DFT results

We ran r2SCAN on BaNi12B6 in R-3m and found that its highest phonon frequency is 613 cm-1, its mean phonon frequency is 299 cm-1, its Debye temperature of the mean phonon frequency is 574 K, its widest phonon gap is 137 cm-1, its zero point energy is 55.7 meV/atom and its isochoric specific heat at 298 K is 0.430 J/(g K).
When Ni<sub>2</sub>Pr<sub>2</sub>Sn in Immm is calculated with r2SCAN, the phonon energy below which half of the resistivity at 77 K lies is 8.9 meV.